formula	case	method	remark	defect-induced Δ(E_band − E_F) in cation plane 1 [eV]	defect-induced Δ(E_band − E_F) in cation plane 2 [eV]	defect-induced Δ(E_band − E_F) in cation plane 3 [eV]	defect-induced Δ(E_band − E_F) in cation plane 4 [eV]	defect-induced Δ(E_band − E_F) in cation plane 5 [eV]	defect-induced Δ(E_band − E_F) in cation plane 6 [eV]
shorted FeCAP made of (111)-oriented Pca21 HfO2 and Ru(0001) electrodes	6 cation planes thick, hcp Ru strained to fit the film, abrupt single-domain model, polarization counted from cubic fluorite, polarized from bottom to top, with one O vacancy just above cation plane 4 from the bottom (by its place in the cubic fluorite), on a site that is threefold in the bulk, one per 45 Å², neutral cell, planes counted from the interface that the polarization points away from	r²SCAN+rVV10	not checked against measurements; the defect may be spread over several sites	-0.34	-0.80	-1.23	-0.98	-0.60	-0.12
ferroelectric orthorhombic (Pca2_1) Hf0.5Zr0.5O2(111) sandwiched between short-circuited Ir(111) electrodes	6 cation planes thick, ordered alloy, fcc Ir strained to fit the film, abrupt single-domain model, polarization counted from cubic fluorite, polarized from bottom to top, with one O vacancy just above cation plane 4 from the bottom (by its place in the cubic fluorite), on a site that is fourfold in the bulk, one per 45 Å², neutral cell, planes counted from the interface that the polarization points away from	r²SCAN+rVV10	not checked against measurements	-0.08	-0.21	-0.37	-0.21	-0.29	-0.11
shorted parallel-plate capacitor made of (0001)-oriented WZ Al0.67Sc0.33N and (111)-oriented, tantalum-terminated TaN electrodes	8 cation planes thick, ordered alloy with zigzag chains of the rarer cation, rock-salt TaN strained to fit the film, abrupt single-domain model, polarized from bottom to top, with one N moved from the film's outermost layer into the electrode at the top interface, one per 55 Å², neutral cell, planes counted from the interface that the polarization points away from	r²SCAN+rVV10	not checked against measurements; the electrode is strained by up to 5.4%; an electrode reconstructed; the defect may be spread over several sites	-0.06	-0.03	-0.02	0.01	0.01	0.04
shorted parallel-plate capacitor made of (0001)-oriented WZ Al0.67Sc0.33N and (111)-oriented, titanium-terminated TiN electrodes	8 cation planes thick, ordered alloy with zigzag chains of the rarer cation, rock-salt TiN strained to fit the film, abrupt single-domain model, polarized from bottom to top, with one added H atom in the layer of cation plane 2 from the bottom, one per 55 Å², neutral cell, planes counted from the interface that the polarization points away from	r²SCAN+rVV10	not checked against measurements; the electrode is strained by up to 5.6%	-0.13	-0.52	-0.34	-0.28	-0.22	-0.15
ferroelectric orthorhombic (Pca2_1) Hf0.5Zr0.5O2(111) sandwiched between short-circuited Pt(111) electrodes	6 cation planes thick, ordered alloy, fcc Pt strained to fit the film, abrupt single-domain model, polarization counted from cubic fluorite, polarized from bottom to top, with one O vacancy just under cation plane 6 from the bottom (by its place in the cubic fluorite), on a site that is threefold in the bulk, one per 45 Å², neutral cell, planes counted from the interface that the polarization points away from	r²SCAN+rVV10	not checked against measurements; an electrode reconstructed; the vacancy moved to another sort of site, and these values are for that one	-0.04	-0.06	-0.09	-0.10	-0.13	-0.07